First-principles data

Within transition-state theory on optB88-vdW//r²SCAN+rVV10, the reaction MoCl5 → MoCl4* + Cl* at a full inhibitor layer of octylphosphonic acid (bound by OctPO3H2 → PC8H18O3* + ½ H2; 5.0 per nm²) on clean TiN (100) facet (10 Pa gas pressure, 1.78 nm² cell) (remark: not checked against measurements; a product has no bond to the surface, and might desorb; an unconfirmed saddle; the adsorbed precursor is ionized, so this holds only at about one per cell; the product can fall back, so it assumes a further step that takes 1 s; with estimated vibrations) is found to have a lg(r_net / s⁻¹) per site, competing pathways excluded, T = 250 °C of -3.7, a lg(r_net / s⁻¹) per site, competing pathways excluded, T = 400 °C of -3.5 and a lg(r_net / s⁻¹) per site, competing pathways excluded, T = 550 °C of -5.0.